Simulation summary

compound; system; method; remark; core-level O 1s binding-energy shift (relative to the same atom without the defect) [eV]; initial-state part of the O 1s shift (relative to the same atom without the defect) [eV]; final-state (screening) part of the O 1s shift (relative to the same atom without the defect) [eV]
non-crystalline HfO2 layer over a non-crystalline InGaZn4O7 underlayer; "O atom (bonded to 1 Ga at 1.85 Å, 1 Zn at 2.02 Å and 2 In at 2.25 to 2.27 Å; 2.3 Å from the defect's centre; 3.2 Å into the amorphous InGaZn4O7 from the interface) at a Zn vacancy with added H (charge -1; 1.4 Å into the amorphous InGaZn4O7 from the interface) in a stack"; PBEsol ΔSCF on HSE06 geometries; "atoms' shifts narrowly missed their lab check; one small model of the interface; includes a wider rearrangement of the stack; the passivant doesn't stay bonded at the defect"; 0.05; -0.03; 0.08